First-principles data

Within r2SCAN meta-GGA, a Zn atom (bonded to 4 O; 3.67 Å from the defect) at an O vacancy (charge +2; the missing O was bonded to 1 Ga and 3 Zn; nearest metals Zn at 2.2 Å, Ga at 2.3 Å, Zn at 2.5 Å, Zn at 2.6 Å and Ga at 3.1 Å) in a-InGaZnO (In:Ga:Zn = 1:3:6) (remark: not checked against measurements; a learned potential made the glass; includes a lasting rearrangement of the glass; without the cell's charged background, about 0.2 eV higher per unit of positive charge; with the core hole its sign may differ) is found to have a ΔEB(Zn 1s, initial state) with respect to the pristine-film Zn average of 0.22 eV and a Zn 1s binding energy shift in the initial-state approximation, relative to the same atom without the defect of -0.13 eV.

Within r2SCAN meta-GGA, a Zn atom (neighbours O at 1.89, 1.93, 1.96 and 2.06 Å; nearest metal Zn at 2.68 Å; 2.51 Å from the defect) at interstitial H (charge +1; as a hydroxyl; nearest metals Zn at 2.3 Å, Zn at 2.5 Å, Zn at 2.5 Å, Zn at 2.5 Å and In at 2.6 Å) in a-In-Zn-O (cation ratio In:Zn = 1:3) (remark: not checked against measurements; a learned potential made the glass; without the cell's charged background, about 0.2 eV higher per unit of positive charge; with the core hole its sign may differ) is found to have a ΔEB(Zn 1s, initial state) with respect to the pristine-film Zn average of 0.31 eV and a Zn 1s binding energy shift in the initial-state approximation, relative to the same atom without the defect of 0.61 eV.